Compound  System  Functional  Remark  Result
H-covered Si(100)-p(2×1) with all dimers doubly occupied (one H per dimer Si)  surface Si atom (bonded to 2 Si, and to O and Mo of the adsorbate; 0.1 Å above the adsorbate-free surface's top heavy atom) beside reacted MoO2Cl2 (split into Cl2HMoO (with H from the slab, on Si) and O (on Si)), adsorption density 0.85 nm⁻²  PBEsol ΔSCF on r2SCAN+rVV10 geometries  its lab check passed, but had no case like this; other products may be lower  Si 2p3/2 core ionization energy (relative to the vacuum level of the surface with no adsorbate, calibrated using one experimental peak) 104.98 eV; Si 2p3/2 CLS relative to the substrate component 0.99 eV
bare β-Si3N4(0001)  surface Si atom (bonded to 3 N, and to Cl of the adsorbate; 0.2 Å below the adsorbate-free surface's top heavy atom) beside reacted HCl (split into Cl (on Si) and H (on N)), coverage 0.67 per nm²  HSE06 ΔSCF on r2SCAN+rVV10 geometries  its lab check passed, but had no case like this; the surface is metastable, as it has a lower form; other products may be lower  Si 2p3/2 core ionization energy (relative to the vacuum level of the surface with no adsorbate, calibrated using one experimental peak) 107.71 eV; Si 2p3/2 CLS relative to the substrate component 0.90 eV
bare NiSi(010), in the setting Pnma, whose b is the shortest axis  surface Si atom (bonded to 4 Ni and Si, and to Si of the adsorbate; 0.1 Å above the adsorbate-free surface's top heavy atom) beside intact adsorbed SiH3Cl, coverage 0.89 per nm²  RPBE ΔSCF on r2SCAN+rVV10 geometries  its lab check passed, but had no case like this; the thin slab distorts; the surface is metastable, as it has a lower form; partly dissociated, with a bond stretched by over 18%; at best metastable, as a reacted form is lower  Si 2p3/2 BE (vs. EF, one-point calibration to experiment) 99.22 eV; Si 2p3/2 CLS relative to the substrate component -0.45 eV
hydroxylated α-cristobalite SiO₂(101) (single silanols, 4.9 OH/nm²)  Si atom (in Cl4Si2; bonded to 3 Cl and Si) of the adsorbed product of the step O-Si(SiCl3)Cl2* + H → O-Si(SiCl3)Cl* + HCl (earlier: Si2Cl6 binds at O-H and loses Cl as HCl; SiCl3 = trichlorosilyl), adsorption density 0.61 nm⁻²  r2SCAN ΔSCF on r2SCAN+rVV10 geometries  its lab check passed, but had no case like this; the product may have lower forms  Si 2p3/2 core ionization energy (relative to the vacuum level of the surface with no adsorbate, calibrated using one experimental peak) 108.38 eV; Si 2p3/2 CLS relative to the substrate component -0.27 eV; Si 2p3/2 initial-state shift vs. the substrate line 0.67 eV; final-state contribution to the Si 2p3/2 core-level shift relative to the substrate peak -0.94 eV
bare TiSi₂ (001) substrate (C54 phase)  surface Si atom (bonded to 2 Si and 4 Ti, and to B of the adsorbate; level with the adsorbate-free surface's top heavy atom) beside intact adsorbed BF3, adsorption density 0.64 nm⁻²  r2SCAN ΔSCF on r2SCAN+rVV10 geometries  its lab check passed, but had no case like this; the thin slab distorts; the surface is metastable, as it has a lower form  Si 2p3/2 BE (vs. EF, one-point calibration to experiment) 98.80 eV; Si 2p3/2 CLS relative to the substrate component -0.17 eV; Si 2p3/2 initial-state shift vs. the substrate line -0.22 eV; final-state contribution to the Si 2p3/2 core-level shift relative to the substrate peak 0.05 eV
bare a-Al₂O₃  Si atom (in Cl2Si; bonded to 2 Cl, and to 2 O of the surface) of reacted SiCl4 (split into Cl2Si (on O) and 2 × Cl (on Al)), adsorption density 0.90 nm⁻²  PBEsol ΔSCF on r2SCAN+rVV10 geometries  its lab check passed, but had no case like this; one small patch, and a learned potential made the glass; other products may be lower  Si 2p3/2 core ionization energy (relative to the vacuum level of the surface with no adsorbate, calibrated using one experimental peak) 109.46 eV
bare CoSi2(111), ending in a Si-Co-Si trilayer  surface Si atom (bonded to 3 Co and 2 Si, and to C of the adsorbate; 1.4 Å below the adsorbate-free surface's top heavy atom) beside reacted CF (split into C (on Si) and F (on Si)), coverage 0.91 per nm²  PBEsol ΔSCF on r2SCAN+rVV10 geometries  its lab check passed, but had no case like this; other products may be lower  Si 2p3/2 BE (vs. EF, one-point calibration to experiment) 99.78 eV; Si 2p3/2 CLS relative to the substrate component 0.21 eV